Calculated properties

- InNi₃(311) surface in Pm3̄m, 5.6 Å film: DFT-PBEsol net magnetization 0.21 μ_B/atom
- Nb3Br8, neutral Nb vacancy in a sheet, 33-atom cell, Br-rich: DFT-HSE06 (remark: doubtful: it includes the strain energy of another functional's geometry) energy of formation -2.66 eV